Simulation summary

Ta₂O₅ in Cmmm, No. 65 / r2SCAN meta-GGA / harmonic mean of the directional hole effective masses: 2.195 m₀
Cs₂ClBr in P4/mmm, No. 123, (001)-plane biaxial strain: +1.5% / r2SCAN meta-GGA / harmonic mean of the directional hole effective masses: 1.196 m₀ / strain energy: 1.638 meV/atom / half-trace of the in-plane stress tensor (compression negative): 0.545 GPa
CsNaCl₂ in R3̄m, No. 166 / RPBE / harmonic mean of the directional hole effective masses: 1.701 m₀
NaBaF₃ in Pm3̄m, No. 221 / r2SCAN meta-GGA / harmonic mean of the directional hole effective masses: 2.140 m₀